DFT results

compound  case  method  result
gaseous PH2(NHtBu)  -  PBE0-D3(BJ)  shortest P-H distance (centre to ligand) 1.420 Å; longest P-H distance (centre to ligand) 1.431 Å; P-N distance (centre to ligand) 1.692 Å; intrinsic atomic orbital charge on the central P 0.36 e; Bader charge on the central P 1.76 e
gaseous PH(tBu)⁺  singlet, rearranged, cation of: (tert-butyl)hydridophosphorus  ωB97X-D3(BJ)  shortest P-H distance 1.396 Å; shortest P-C distance 1.643 Å